DFT results

Crystal & System & Functional & Remark & Nuclear quadrupole coupling constant C_Q of ⁷¹Ga [MHz] \\
\hline
amorphous InGaZnO$_4$ & Ga atom (bonded to 5 O; 3.83 Å from the defect) at interstitial H (charge +1; as a hydroxyl; nearest metals In at 2.3 Å, Ga at 2.4 Å, In at 2.5 Å, Ga at 2.6 Å and Ga at 2.9 Å) & LAK on r²SCAN geometries & such values missed their lab check; a learned potential made the glass & 10.5 \\